DFT results

[r²SCAN+D3(BJ)] C8H7ClO2Ru [P-1]: calculated band gap = 2.93 eV
[HLE16] ordered InSe0.5S0.5 [P2/m]: calculated band gap = 0.95 eV
[GGA-PBEsol] AuOF [C2/m]: calculated band gap = 0.00 eV
[PBEsol+SOC] Na6CdSn2 [C2/m], at 4 GPa: calculated band gap = 0.00 eV
[DFT-LDA] Pb3SnHgTe5 [R3m]: calculated band gap = 0.00 eV
[r²SCAN+rVV10] BaSrAgBi [F-43m]: calculated band gap = 0.19 eV
[HLE16] Cd4ZnHgSe5Te [Cm]: calculated band gap = 1.15 eV
[GGA-PBEsol] TaVO4 [Pmn21]: calculated band gap = 0.00 eV
[DFT-LDA] CaIn2GeO6 [R-3]: calculated band gap = 2.26 eV
[revTPSS] Sr3SnF2 [Cmcm], at 1 GPa: calculated band gap = 1.05 eV
[SCAN] TiPdPb [F-43m]: calculated band gap = 0.53 eV
[r²SCAN+rVV10] Zr2NiGeSi [C2/m], -1.2% biaxial strain in the (001) plane: calculated band gap = 0.00 eV
[HSE06 hybrid DFT] ScSi2 [Cmcm], +1.5% shear strain between [010] and [100]: calculated band gap = 0.00 eV
[r2SCAN meta-GGA] W4Ru5Al [P4/mmm], on the lattice of Ta4Ru5Al: calculated band gap = 0.00 eV
[LDA (VWN)] Ti3Pb [I4/mmm]: calculated band gap = 0.00 eV
[GGA-PBEsol] MoSnS4 [Pmmn]: calculated band gap = 0.00 eV
[PBEsol+D3] K2AuCuSe2 [C2/m], +0.75% biaxial strain in the (010) plane: calculated band gap = 1.45 eV
[HSE06 hybrid DFT] ordered HfSe0.5S0.5 [P-3m1], on the lattice of Ti2SeS: calculated band gap = 0.00 eV
[DD-r²SCANH] SrSnZr2O6 [R3], at 4 GPa: calculated band gap = 4.30 eV
[r²SCAN+rVV10+SOC] Ta3Ti3WIr5 [Cmm2], at 2.5 GPa: calculated band gap = 0.00 eV
[HSE06 hybrid DFT] LaMnSb2 [P4/nmm]: calculated band gap = 0.00 eV
[DSH] C6H6N2O2Te [P-1], at 0.5 GPa: calculated band gap = 4.08 eV
[PBEsol+SOC] ordered Al4.5In1.5N [P-3m1]: calculated band gap = 0.00 eV
[DFT-LDA] Al2Ga2STe5 [Cm]: calculated band gap = 0.00 eV
[optB88-vdW] NbV2Ge6 [C222], -1.5% biaxial strain in the (010) plane: calculated band gap = 0.00 eV
[LDA (VWN)] CrRhTe [Cmcm], at 4 GPa: calculated band gap = 0.00 eV
[HSE12s] Mn5Ga2Ge [I-4m2], +1% biaxial strain in the (001) plane (remark: not the ground state): calculated band gap = 0.00 eV
[r2SCAN meta-GGA] Cr8Sn [I4/mmm]: calculated band gap = 0.00 eV
[HSE06 hybrid DFT] Ti2WAl2 [C2/m], at 15 GPa: calculated band gap = 0.00 eV
[M06-SX] Pb5HgS4Se2 [P-6m2]: calculated band gap = 0.79 eV
[DFT-LDA] C10H15N3O8 [P1]: calculated band gap = 4.17 eV
[HSE06 hybrid DFT] ordered Cd0.8Zn0.2Se0.2Te0.8 [R3m]: calculated band gap = 1.30 eV